formula & space group & method & theoretical band gap [eV] \\
\hline
Mg2Cd2Hg2Te3S3 & C2 & WC & 0.7 \\
Ga4CO4 & Cmc21, orthorhombic & PBEsol & 2.7 \\